Simulation summary

monoclinic HfO2 in No. 14, niobium–strontium complex (Nb_Hf–Sr_Hf), charge 0, spin 1/2, about C1 symmetry, nucleus: Hf with 7 O at 1.97 to 2.41 Å, 2.09 Å from the atom with the most spin | HSE06 (remark: this charge is never the stable one; the isotropic part lacks core polarization) | isotropic hyperfine coupling constant of ¹⁷⁷Hf: -24.3 MHz | axial part (A∥ − A_iso)/2 of the ¹⁷⁷Hf hyperfine tensor: -0.99 MHz